Simulation summary

compound, case, functional, remark, ⁷¹Ga C_Q [MHz]
a-In-Ga-O (cation ratio In:Ga = 1:2), "Ga atom (bonded to 5 O; 3.85 Å from the defect) at an O vacancy with one H 4.3 Å away (charge +1; as H on metal; the missing O was bonded to 1 In and 2 Ga; the metals nearest to the vacant site are Ga at 1.9 Å, In at 2.0 Å, Ga at 2.3 Å, In at 2.9 Å and Ga at 3.5 Å)", HSE06 on r²SCAN geometries, such values missed their lab check; a learned potential made the glass, -17.7